| Crystal | Space group | Case | Theory | net magnetization [μB per atom] |
|---|---|---|---|---|
| PbReF6 | R-3m, No. 166 | - | GGA-PBEsol | 0.4 |
| BaCaMnO4 | I4mm, No. 107 | under uniaxial strain of +1.5% in the [001] direction | r2SCAN+rVV10 | 0.0 |
| BaIrPtO6 | P312 | -0.5% biaxial strain in the (0001) plane | r²SCAN | 0.3 |
| RbVS2 | R-3m, No. 166 | - | GGA-PBEsol | 0.5 |
| Fe2P2O7 | P21/c | - | AM05 | 0.7 |
| LiMgFeO3 | Imm2, No. 44 | - | HSE | 0.0 |
| InMnVF6 | P-31c | - | GGA-PBEsol | 0.8 |
| GdYO4 | Cm, No. 8 | fixed LuYO4 cell | HSE | 1.2 |
| Pt10NiPd | C2/m, No. 12 | - | GGA-PBEsol | 0.0 |
| Rb4OsO4 | C2/m, No. 12 | - | GGA-PBEsol | 0.2 |
| Mn2AlB2 MAB phase | Cmmm, No. 65 | (001)-plane biaxial strain: +2.4% | r²SCAN | 0.2 |
| CoNiAgCu | Pmm2, No. 25 | - | GGA-PBEsol | 0.5 |
| PuB12 | Fm-3m, No. 225 | under uniaxial strain of +1% in the [001] direction | HSE | 0.4 |
| Mn2GeCl6 | C2/m, No. 12 | parallel spin alignment | CAM-B3LYP | 1.1 |
| Co7Al2 | P-3m1, No. 164 | ferromagnetic order | GGA-PBEsol | 1.1 |
| W2Co3Al | P4/mmm, No. 123 | fixed Ti2Co3Al cell | r²SCAN | 0.9 |